Task: estimate the DFT (r2SCAN) result for AcPtH2 in P-6m2.
Answer: magnetic moment per atom 0.0 μB/atom

Task: estimate the r2SCAN+rVV10 result for BiInTe2 in R-3m.
Answer: magnetic moment per atom 0.0 μB/atom

Q: What does PBE+D3 give for ZrICl in P3m1?
A: The magnetic moment per atom is 0.0 μB/atom.

Task: estimate the DFT (r2SCAN) result for HfOs3B in Pm-3m.
Answer: magnetic moment per atom 0.0 μB/atom

Q: What does DFT (PBEsol) give for CsPb7 in R-3m?
A: The magnetic moment per atom is 0.0 μB/atom.

Task: estimate the DFT (r2SCAN) result for TiMo2 in I4/mmm.
Answer: magnetic moment per atom 0.0 μB/atom

Task: estimate the DFT (r2SCAN) result for MgSnP2 in Pmc2_1.
Answer: magnetic moment per atom 0.0 μB/atom

Q: What does DFT (r2SCAN) give for TlAlO2 in Pnma?
A: The magnetic moment per atom is 0.0 μB/atom.

Q: What does DFT (r2SCAN) give for Na6ZnGe2 in C2/m?
A: The magnetic moment per atom is 0.0 μB/atom.

Q: What does DFT (r2SCAN) give for strontium hexafluoroplumbate(IV) in R-3?
A: The magnetic moment per atom is 0.0 μB/atom.

Task: estimate the DFT (r2SCAN) result for YNiC in I4_1md.
Answer: magnetic moment per atom 0.0 μB/atom

Task: estimate the DFT (r2SCAN) result for LuCo3O6 in C2/m.
Answer: magnetic moment per atom 0.0 μB/atom

Task: estimate the DFT (r2SCAN) result for LaThPd2P2 in P-3m1.
Answer: magnetic moment per atom 0.0 μB/atom

Task: estimate the DFT (r2SCAN) result for Ca2HfTe4 in Cmmm.
Answer: magnetic moment per atom 0.0 μB/atom

Task: estimate the r2SCAN+rVV10 result for Cs4Te2Cl3 in P4/mmm.
Answer: magnetic moment per atom 0.0 μB/atom

Q: What does DFT (PBEsol) give for BaUO2Br6 in P1?
A: The magnetic moment per atom is 0.0 μB/atom.